Simulation summary

| formula | system | functional | shortest Mn-Ru distance from the solute [Å] | Bader charge of the Mn solute [e] | Hirshfeld magnetic moment of the Mn solute [μB] | Voronoi volume of the Mn solute [Å³] |
|---|---|---|---|---|---|---|
| Mn at the Σ13 symmetric tilt grain boundary of hcp Ru with boundary plane (31-40) and tilt axis [0001] | lowest-energy site, one solute atom per 0.83 nm² | r²SCAN | 2.65 | 0.79 | 3.79 | 16.2 |